Computed values

Task: estimate the RPBE at r²SCAN's lattice result for Zr_La–N_O in hexagonal lanthanum oxide [P-3m1, #164] (q = 0, 4-fold coordinated O site, C3v symmetry).
Answer: d(N–Zr) at the defect 1.976 Å